{"compound": "amorphous InGaZnO4 (cooled at 3 K/ps)", "system": "O atom (bonded to 2 In and 1 Ga; 2.29 Å from the defect) at an O vacancy (charge +2; the missing O was bonded to 3 In and 1 Zn; nearest metals In at 2.2 Å, In at 2.3 Å, In at 2.6 Å, Zn at 2.7 Å and Ga at 3.1 Å)", "method": "LAK on r2SCAN geometries", "remark": "such values missed their lab check; a learned potential made the glass", "¹⁷O C_Q [MHz]": 5.51}
{"compound": "biaxially strained (−1.5%) clean Si(001)-(2×1)", "system": "reaction SiH2Cl2(g) → SiH2Cl* + Cl* (dissociative adsorption; the two halves go to the two atoms of one dimer) at whichever two nearby dimer atoms give the lowest path (bare Si and bare Si), in-plane supercell area 2.29 nm²", "method": "RPBE//r2SCAN+rVV10", "remark": "r2SCAN+rVV10 missed its lab check on barriers", "activation energy from the adsorbed state [eV]": 0.13, "ΔE_TS with reactants at infinite separation as reference [eV]": 0.24, "activation energy of the reverse reaction [eV]": 1.72, "energetic span of the reaction path (largest rise from any state to a later one) [eV]": 0.24}
{"compound": "dehydrated a-SiO2 (strained, exposed Si sites, 1.4 free OH nm⁻²)", "system": "C atom (bonded to 3 F and C) of intact adsorbed CF3COOH, coverage = 0.69/nm2", "method": "HSE06 ΔSCF on r2SCAN+rVV10 geometries", "remark": "its lab check passed, but had no case like this; one small patch, and a learned potential made the glass; the surface is metastable, as it has a lower form; at best metastable, as a reacted form is lower; less sure, as electrons probably drifted into a level that the hole pulls down", "C 1s XPS binding energy referred to the vacuum level of the surface before adsorption and calibrated to a single measured peak [eV]": 300.15}
{"compound": "Mo(110) (clean surface)", "system": "reaction Mo(CO)6 → Mo(CO)5* + CO* at a full inhibitor layer of butanal (bound by butanal → C4H7O* + ½ H2; 5.9 per nm²), less one molecule per cell,, in-plane cell area 1.54 nm²", "method": "r2SCAN+rVV10", "remark": "not checked against measurements", "ΔE‡ relative to the separated reactants [eV]": 1.30, "activation barrier from the adsorbed state [eV]": 1.74, "TS energy on the inhibited surface relative to that on the uninhibited surface, each at its best site [eV]": 6.62, "reaction energy from the separated reactants to the adsorbed products [eV]": -0.62}